{"formula": "FeI2", "sg": "P-3m1", "case": "Vac(I)^{0}, 24 atoms per supercell", "xc": "r2SCAN+rVV10", "average DOS within approximately ±0.4 eV of the Fermi level [states/eV per atom]": 0.560, "spin polarization near EF [%]": -34.82, "cell spin magnetic moment [Bohr magnetons]": 0.730, "largest on-site spin moment [Bohr magnetons]": 3.487}
{"formula": "HfN3Ti2", "sg": "P-3m1", "case": "Zr(Hf), sublattice concentration 1/4", "xc": "DFT (r2SCAN)", "average DOS within approximately ±0.4 eV of the Fermi level [states/eV per atom]": 0.364}
{"formula": "Al2CuO4", "sg": "I41/amd", "case": "Co(Cu), sublattice concentration 1/4", "xc": "DFT (PBEsol)", "average DOS within approximately ±0.4 eV of the Fermi level [states/eV per atom]": 0.441, "spin polarization near EF [%]": -44.98, "cell spin magnetic moment [Bohr magnetons]": 4.946, "largest on-site spin moment [Bohr magnetons]": 2.591}
{"formula": "SbSe4V", "sg": "P-6m2", "case": "Ti(V), (0001) biaxial strain ε∥ = +2% (ordered-cell indexing), 1 of 4 sublattice sites", "xc": "DFT (PBE)", "average DOS within approximately ±0.4 eV of the Fermi level [states/eV per atom]": 0.507, "spin polarization near EF [%]": 16.19, "largest on-site spin moment [Bohr magnetons]": 1.448}
{"formula": "Hf3N4Zr", "sg": "Cm", "xc": "optB88-vdW", "average DOS within approximately ±0.4 eV of the Fermi level [states/eV per atom]": 0.255}
{"formula": "Heusler AgAuZn2", "case": "Vac(Ag)^{0}, 32 atoms per supercell", "xc": "DFT (PBE)", "average DOS within approximately ±0.4 eV of the Fermi level [states/eV per atom]": 0.267}
{"formula": "B8Nb3Zr", "sg": "P6/mmm", "case": "B(i)^{0}, 24 atoms per supercell", "xc": "revPBE+SOC", "average DOS within approximately ±0.4 eV of the Fermi level [states/eV per atom]": 0.292}
{"formula": "TaNbN2", "sg": "Pmm2", "xc": "r2SCAN+rVV10", "average DOS within approximately ±0.4 eV of the Fermi level [states/eV per atom]": 0.066}
{"formula": "GePt4Si3", "sg": "Pmc21", "case": "Si(i)^{0}, 32 atoms per supercell", "xc": "DFT (PBEsol)", "average DOS within approximately ±0.4 eV of the Fermi level [states/eV per atom]": 0.307}
{"formula": "AuSbTe2", "sg": "R3m", "xc": "DFT (PBE)", "average DOS within approximately ±0.4 eV of the Fermi level [states/eV per atom]": 0.594}
{"formula": "SnMgTiTe4", "case": "Al substituting for Sn in a sheet, 1 in 4", "xc": "DFT (PBE)", "average DOS within approximately ±0.4 eV of the Fermi level [states/eV per atom]": 0.527, "spin polarization near EF [%]": 37.19, "cell spin magnetic moment [Bohr magnetons]": 2.28, "largest on-site spin moment [Bohr magnetons]": 0.595}
{"formula": "MoN2W", "sg": "P3m1", "case": "Nb(W) (site 2 of 2), sublattice concentration 1/8", "xc": "DFT (PBE)", "average DOS within approximately ±0.4 eV of the Fermi level [states/eV per atom]": 0.415}
{"formula": "IrLaSi3", "sg": "I4mm", "case": "Al(Si) (5-fold site), Al doping level: 16.7%", "xc": "DFT (r2SCAN)", "average DOS within approximately ±0.4 eV of the Fermi level [states/eV per atom]": 0.300}
{"formula": "PdPtCd4Zn2", "sg": "Pmm2", "case": "neutral Cd vacancy (site 1 of 4), 32-atom cell", "xc": "DFT (PBE)", "average DOS within approximately ±0.4 eV of the Fermi level [states/eV per atom]": 0.348}
{"formula": "B2LaRu3", "sg": "P6/mmm", "case": "Y(La), Y doping level: 25%", "xc": "DFT (PBEsol)", "average DOS within approximately ±0.4 eV of the Fermi level [states/eV per atom]": 0.722}
{"formula": "Mo2S8TaW", "sg": "P3m1", "xc": "DFT (LDA)", "average DOS within approximately ±0.4 eV of the Fermi level [states/eV per atom]": 0.179}